Compound & Symmetry & Functional & Average distance from the Zr site to its 10 nearest neighbors [Å] \\
\hline
ZrNb$_2$Si$_3$Ge$_3$ & C2, no. 5 & r2SCAN & 2.802 \\